{"compound": "magnesium telluride", "system": "film with its surfaces parallel to the (10-10) planes, about 7 Å thick, with S for the outermost Te", "method": "PBE+D3(BJ)", "ionization potential [eV]": 5.65}
{"compound": "Ge3C", "space_group": "P-4m2", "system": "(100) surface plane, 9.1 Å film", "method": "PET-OMat-S (machine-learned potential)", "E_surf [J/m²]": 0.79}
{"compound": "ZrTaCN", "space_group": "R3m", "system": "Nb_Ta, under +4.5% of biaxial strain in the (0001) plane, 14.3% Nb", "method": "GGA-PBE", "density of states within about 0.4 eV of the Fermi energy [states/eV per atom]": 0.343}
{"compound": "fluorite-type CoSi2", "space_group": "Fm-3m", "system": "(111) surface, 9.3 Å film", "method": "vdW-DF", "density of states within about 0.2 eV of the Fermi energy [states/eV per atom]": 0.676}